DFT results

At the PBEsol on r2SCAN geometries level, Os in solid solution in molybdenum monocarbide (MoC) (space group P6̄m2, No. 187) (rich limits set by the pure elements or spontaneous vacancies, ignoring other compounds) (remark: the same calculation in r2SCAN missed its lab check) shows an activation energy for Mo-vacancy-mediated diffusion at equilibrium under Mo-rich conditions, referenced to the most stable site of 9.55 eV and an equilibrium activation energy Q for diffusion via Mo vacancies in the C-rich limit, measured from its lowest-energy site of 9.10 eV.